- GaAs1−xSbx (x = 0.6875)/InxAl1−xAs (x = 0.625) interface grown on InP(001): HSE06 + SOC conduction band offset Ec(second layer) − Ec(first layer) -0.235 eV, valence band offset Ev(first layer) − Ev(second layer) 0.732 eV, computed band gap of the first layer 0.652 eV, computed band gap of the second layer 1.149 eV
- Ni(001) on HfO2(001) (tetragonal zirconia structure): r²SCAN+rVV10 with HSE06 band edges ΦBn 1.86 eV; vs experiment: Ni on HfO2: Schottky barrier for electrons = 3.4 eV (ALD film on (100) Si, internal photoemission)